formula; method; relative energy (starting structure = 0) [eV]
Si: silicon with 4 C added, structure eb903f; DFT (r2SCAN); 0.49
HfO2: monoclinic HfO2 with 1 N, 1 Si and 1 H added, and 1 O removed, in charge state +2, structure 31a672; PBEsol; -1.43